DFT results

[HSE06 hybrid DFT] HgMg3S2Te2 [P3m1, trigonal]: heat of formation = -1.0 eV per atom
[PET-MAD-S 1.6 (machine-learned potential)] BaCdGa2Al [I-4m2, tetragonal]: heat of formation = -0.4 eV per atom
[r2SCAN+SOC] WPt [Pmma, orthorhombic]: average volume per atom = 15 Å³/atom
[DFT (PBEsol)] SrCu2Te2 [I4/mmm, tetragonal], +1.2% uniaxial strain along [100]: lowest optical phonon frequency at Γ (imaginary shown as negative) = 29.62 cm-1
[r2SCAN meta-GGA] In4TeS3 [Pm, monoclinic]: CBM effective mass = 0.35 m₀
[SevenNet-l3i5 (machine-learned potential)] Lu3AuO6 [P-1, triclinic]: lowest optical phonon frequency at Γ (imaginary shown as negative) = 84.69 cm-1
[DFT (PBEsol)] Cu2Ga2STe3 [C2, monoclinic], +5.4% shear strain between [100] and [010]: lowest optical phonon frequency at Γ (imaginary shown as negative) = 59.44 cm-1
[HSE06 hybrid DFT] ZrVNi2Ge4 [P4mm, tetragonal], on the lattice of ZrTiNi2Ge4: N(E) within ~0.2 eV of EF = 0.331 states/eV per atom, spin polarization P close to the Fermi level = 18.96 %, largest local magnetic moment (spin contribution) = 1.933 μ_B
[HSE12] SrMg3Ag2 [P6/mmm, hexagonal]: N(E) within ~0.2 eV of EF = 0.398 states/eV per atom
[DFT (PBEsol)] Cd3Mg2STe4 [R3m, rhombohedral]: hole eff. mass (directional harmonic avg.) = 0.233 m₀, Hill shear modulus = 13.32 GPa, VRH-averaged elastic modulus E = 36.08 GPa, elastic modulus C11 = 62.51 GPa, elastic modulus C12 = 31.75 GPa
[r2SCAN meta-GGA] ZrTaW2Ge2 [P4mm, tetragonal]: heat of formation = -0.2 eV per atom
[MS1] Pb2HfOS3 [Immm, orthorhombic]: hole eff. mass (directional harmonic avg.) = 0.287 m₀